DFT results

Formula & Space group & System & Functional & Remark & Result \\
\hline
As1 Cs2 Se2 & C2/m & - & r2SCAN+rVV10 & - & atomic volume 38.5 Å3/atom \\
Mo2 Nb1 Si6 & C222 & - & r²SCAN & - & atomic volume 13.7 Å3/atom \\
Mo2 Re1 Si1 (110) & P4$_2$/mmc & - & RPBE & on (110), next to Mo and Re & E$_a$(N$_2$(g) dissociative adsorption, RPBE) 0.28 eV; dissociation barrier of adsorbed N$_2$ (RPBE) 0.61 eV; RPBE energy of the N$_2$ dissociation transition state relative to the gas-phase molecule and clean surface 0.28 eV; dissociative chemisorption energy of N$_2$ with fragments on neighbouring sites at the RPBE level 0.08 eV \\
Cs3 Hf4 N8 O8 Sc8 & R-3m & - & r2SCAN+rVV10 & - & magnetic moment 0.00 μB per atom \\
lanthanum disilicide (LaSi$_2$) & P6/mmm & (21-31)-oriented surface & r²SCAN & - & surface formation energy 0.78 J m-2 \\
Au1 In3 Ni1 & P3m1 & - & r2SCAN+rVV10 & - & computed band gap E$_g$ 0.00 eV \\
Fe2 Mg1 O3 & C2/c & - & r2SCAN+U & - & enthalpy of formation -1.96 eV atom⁻¹ \\
Li2(NH3)Te & P3m1 & - & G0W0@r2SCAN (with r2SCAN's spin-orbit coupling added) & - & computed G0W0+SOC direct band gap 4.28 eV; computed energy difference between the lowest direct and fundamental quasiparticle gaps (G₀W₀ including spin–orbit coupling) 0.00 eV \\
Ca15 O16 Pd1 & P4$_2$/mmc & - & r2SCAN0 & - & magnetic moment 0.00 μB per atom \\
Al2V4O13 & P-1 & - & r²SCAN & - & particle elongation (Gibbs–Wulff construction) 1.36; Wulff shape flatness 1.41; dominant facet family's share of the equilibrium crystal shape (ECS) area 42 %; average surface energy of the equilibrium crystal shape 0.43 J m-2; formation energy of a 5-nanometer particle -2.650 eV atom⁻¹; Wadell sphericity of the Wulff polyhedron 0.79 \\
Mg7Ga8GeSe12S8 & P3m1 & - & HSE06+D3 & - & computed band gap E$_g$ 0.91 eV \\
Cr1 O15 Re2 Ta2 (001) & C2 & - & band alignment in G0W0 (on r2SCAN's bands) & - & G0W0 ionization potential 9.94 eV; electron affinity χ of the lowest-energy surface from G_0W_0 7.15 eV \\